formula  space group  system  functional  ΔE_ads(OH) at the HSE06-D4 level [eV]
NiGa2O4 (nickel gallium oxide)  #91  (110) surface, slab: large  the study of adsorption in HSE06+D4 (starting from r2SCAN's structures)  0.01
Y2Ge2O7  P41212  (001) surface, slab: large  the study of adsorption in HSE06+D4 (starting from r2SCAN's structures)  1.38
α-Al2O3  R-3c  (0001) surface, slab: large  the study of adsorption in HSE06+D4 (starting from r2SCAN's structures)  1.31
MnHfW3O12  #148  (0001) surface, slab: large  the study of adsorption in HSE06+D4 (starting from r2SCAN's structures)  0.58
Nb2O5  Pmmn  (001) surface, slab: large  the study of adsorption in HSE06+D4 (starting from r2SCAN's structures)  2.14
Rb2TiSi3O9  P63/m  (10-10) surface, slab: large  the study of adsorption in HSE06+D4 (starting from r2SCAN's structures)  1.40
AlCrO3  #148  (01-12) surface, slab: large  the study of adsorption in HSE06+D4 (starting from r2SCAN's structures)  1.07
GaAlO3  #13  (10-1) surface, slab: large  the study of adsorption in HSE06+D4 (starting from r2SCAN's structures)  1.42
zircon-type hafnium(IV) silicate  -  (100) surface, slab: large  the study of adsorption in HSE06+D4 (starting from r2SCAN's structures)  2.09
BiSbO4  Pnna  (010) surface, slab: large  the study of adsorption in HSE06+D4 (starting from r2SCAN's structures)  2.19
AgPb4V3O12  #147  (11-20) surface, slab: large  the study of adsorption in HSE06+D4 (starting from r2SCAN's structures)  1.57
CaCu2O4  #88  (211) surface, slab: large  the study of adsorption in HSE06+D4 (starting from r2SCAN's structures)  -0.89
TlSrPb2SnV3O12  P-1  (001) surface, slab: large  the study of adsorption in HSE06+D4 (starting from r2SCAN's structures)  1.30
orthorhombic calcium metastannate  -  (001) surface, slab: large  the study of adsorption in HSE06+D4 (starting from r2SCAN's structures)  0.97
X2-Sc2SiO5  C2/c  (10-1) surface, slab: large  the study of adsorption in HSE06+D4 (starting from r2SCAN's structures)  1.82
rhombohedral BiAlO3  #161  (11-20) surface, slab: large  the study of adsorption in HSE06+D4 (starting from r2SCAN's structures)  1.18